HSEsol predicts that monoclinic F6 Mn2 Sr1 (010) in C2/m (6.1 Å thick layer) (remark: not the ground state) has an E_vac − E_CBM of 1.62 eV.

HISS predicts that the (010) surface of Rh2S3 in Pbcn (8.9 Å film) has an E_vac − E_CBM of 5.48 eV.

r2SCAN+D3(BJ) predicts that an atomically thin sheet of trigonal Hf3 S4 Se2 in P31m (3 layers thick) (remark: doubtful) has an E_vac − E_CBM of 5.02 eV.

r2SCAN+SOC predicts that the (100) surface of La2SnSe5 in Pbam (8.1 Å film) has an E_vac − E_CBM of 5.32 eV.